First-principles data

1. Nb1 S4 Se4 Ta1 W2 (P-6m2), (0001) biaxial strain, ε∥ = +1.6%, ε⊥ = 0: optB88-vdW electronic DOS in a window of about ±0.4 eV centered on the Fermi energy 0.418 states/eV per atom
2. Mo1 N2 W1 (Cc), -3% (001) biaxial strain: r²SCAN longest N bond length in the first coordination shell 2.229 Å, out-of-plane strain normal to (001) 2.193 %
3. Hf1 O8 Ti1 Zr2 (P-4m2): r²SCAN electron effective mass 1.41 m_e
4. LiNbO3-type ZnSnO3 (R3c): GGA-PBEsol mean atomic volume 11.2 Å3/atom
5. Ag1 Au3 Cu1 In1 (P-6m2), external pressure of 2.5 GPa: WC electronic DOS in a window of about ±0.2 eV centered on the Fermi energy 0.284 states/eV per atom
6. C15 LaNi2, -3% (001) biaxial strain: PET-OMAD-S (machine-learned potential) strain energy per atom 9.974 meV atom⁻¹, mean in-plane stress σ∥ (positive = tensile) -3.723 GPa
7. Ba2 La1 O8 Ti3 (P4/mmm): PW91 (remark: without LO-TO splitting) highest optical phonon frequency at Γ 534 cm^-1
8. Hf1 O8 Si2 Ti1 (Pmmm), -4.5% (010) biaxial strain: GLLB-SC electron effective mass 0.84 m_e